Computed values

Ba2CaNSb (space group P4/mmm); PBE; volume: 30.5 Å³ per atom
Zn2Al3, slab cut parallel to the (010) plane, about 14 Å thick ({110} on the underlying cubic axes), with Ga for the outermost Al; PBEsol+D3(BJ); work function: 4.26 eV